Crystal, Space group, Case, Functional, Remark, Result, measured
rutile FeF2, P42/mnm, -, PBE, -, lattice constant a 4.727 Å; lattice constant c 3.355 Å; density 4.158 g/cm³; mean distance to the nearest neighbour 1.995 Å; shortest distance from F to its first shell of neighbours 1.995 Å; longest distance from F to its first shell of neighbours 2.152 Å, "a = 4.7 Å (tP6), density = 4.28 g/cm³ (rutile)"
SnSi5C6, "C2, No. 5", -, GFN1-xTB (tight binding), doubtful, electron effective mass 0.43 electron masses, -
orthorhombic ZnSiN2, -, "+1% biaxial strain in (001), no Poisson relaxation", TPSS, -, hole mass (harmonic mean over directions) 1.119 m_e, -
Hf3TiO8, "Amm2, No. 38", -, PBEsol, -, formation energy -3.47 eV per atom, -
RuNiAl2, "P4/mmm, No. 123", -, PBEsol, -, lattice constant a 2.971 Å; lattice constant c 5.676 Å; density 7.082 g/cm³; mean distance to the nearest neighbour 2.534 Å; shortest distance from Ru to its first shell of neighbours 2.538 Å; longest distance from Ru to its first shell of neighbours 2.971 Å, -
Co2PAs, Pmc21, -3.6% biaxial strain in the (001) plane, PET-MAD-S 1.6 (machine-learned potential), -, "energy relative to the unstrained cell 27.51 meV/atom; mean in-plane stress, positive in tension -10.64 GPa", -
cubic HgTe, "F-43m, No. 216", -, HSEsol, -, calculated band gap 0.00 eV, "band gap = 0.0 eV (zincblende, 298 K, zero-gap, direct)"
Ti4Ni7Ga2, "Pbam, No. 55", -, PBE, -, magnetic moment 0.00 μB per atom, -
VRuNb2O8, Immm, -1% biaxial strain in the (001) plane, PBEsol, doubtful, magnetic moment 0.04 μB per atom, -
TaNb3N4, "Pm, No. 6", "+1% uniaxial deformation along [010], cell otherwise fixed", PBE, -, calculated band gap 0.00 eV, -
cubic perovskite PbZrO3, -, -, LDA, doubtful, hole mass (harmonic mean over directions) 0.448 m_e, -
alpha-NaFeO2-type NaInO2, "R-3m, No. 166", -, MS2, -, calculated smallest direct gap 2.143 eV, band gap = 3.9 eV (powder)
NiAg, "Cmmm, No. 65", -, revTPSS, doubtful: it includes the strain energy of another functional's geometry, formation energy 0.35 eV per atom, -
CuSnO3, "R-3, No. 148", -, LDA, -, formation energy -1.40 eV per atom, -
In2GaAlO6, "P-6m2, No. 187", uniaxial [0001] strain of +2.4%, PBEsol, -, volume 11.4 Å³ per atom, -
MgCdZnSe3, P3m1, -, MACE-MPA-0+D3(BJ) (machine-learned potential), -, shear modulus (Hill average) 16.13 GPa; Young's modulus (Hill average) 43.80 GPa; elastic constant C11 78.41 GPa; elastic constant C12 39.80 GPa; elastic constant C13 33.80 GPa; elastic constant C33 89.09 GPa, -
K6CSe, "R-3m, No. 166", -, AM05, -, density of states within about 0.2 eV of the Fermi level 0.700 states/eV per atom, -
Co3Al2GeO8, "Imm2, No. 44", uniaxial [100] strain of -0.75%, rigid-ion Morse (force field), -, volume 9.8 Å³ per atom, -
Ga2AlP3, "I-4m2, No. 119", (001)-plane biaxial strain: -1.6%, PET-MAD-S 1.6 (machine-learned potential), -, lowest optical phonon at the zone centre (negative if imaginary) 98.32 cm⁻¹, -
ZrMoP2, "Imm2, No. 44", "+1.5% uniaxial deformation along [001], cell otherwise fixed", PET-OMAD-S (machine-learned potential), -, "energy relative to the unstrained cell 2.659 meV/atom; uniaxial stress, positive in tension 3.486 GPa", -
PbSrHfTiO6, "F-43m, No. 216", -, LDA, -, electron effective mass 0.64 electron masses, -
CsPbBr3, "Pm-3m, No. 221", using the CsPbI3 cell parameters, HSE06@PBE, -, calculated band gap 2.84 eV, -
BaPbZr2O6, "Cm, No. 8", -, PBEsol, doubtful: it includes the strain energy of another functional's geometry, energy relative to the Amm2 structure -0.09 meV/atom, -
NaLiTiCoO4, "Cm, No. 8", under +3% shear between [001] and [010], PW91, -, magnetic moment 0.38 μB per atom, -
InGaMgO4, R3m, -, PBE, -, volume 12.1 Å³ per atom, -
Fe3Co5B4, "Amm2, No. 38", uniaxial [010] strain of +1%, PET-OMat-S (machine-learned potential), -, volume 8.8 Å³ per atom, -
Ag2PbO2, "C2/c, No. 15", "+3% biaxial strain in (001), no Poisson relaxation", PBE, -, mean distance to the nearest neighbour 2.158 Å; shortest distance from Pb to its first shell of neighbours 2.291 Å; longest distance from Pb to its first shell of neighbours 2.522 Å, -
rhombohedral BiFeO3, "R3c, No. 161", uniaxial [1-100] strain of -3%, PBEsol, -, "largest spin moment on one atom 3.591 μB; energy relative to the unstrained cell 4.052 meV/atom; uniaxial stress, positive in tension -3.579 GPa", "unstrained BiFeO3 (R3c): ordered moment = 3.8 μB (for Fe, approximate)"
CaCl2-type CaBr2, -, "+1% uniaxial deformation along [010], cell otherwise fixed", PBE, -, calculated band gap 4.59 eV, -
TiVO4, "I-4m2, No. 119", (001)-plane biaxial strain: +1.2%, PBE, -, volume 11.4 Å³ per atom, -
rutile GeO2, P42/mnm, +1% uniaxial strain along [100], HSE06+D3(BJ), -, calculated smallest direct gap 3.516 eV, "unstrained GeO2 (rutile, P42/mnm): band gap = 4.68 eV"
Mn2PdZn, P4/mmm, +2.4% biaxial strain in the (001) plane, r2SCAN, not the ground state, calculated band gap 0.00 eV, -